{"compound": "YMgGa", "space_group": "P-62m", "method": "DFT (r2SCAN)", "plasmonic quality −ε1/ε2 at 350 nm": 0.44, "reflectance at 350 nm [%]": 53, "transmittance of daylight through a film 10 nm thick [%]": 18, "contrast of the reflectance between polarisations at 350 nm [points]": 10}